| formula | symmetry | method | magnetization M [μB per atom] |
|---|---|---|---|
| Ti3Nb2Mn5 | Cm, monoclinic | r2SCAN | 0.19 |
| iron dioxide (FeO2) | C2/m, monoclinic | r2SCAN+U+rVV10 | 0.00 |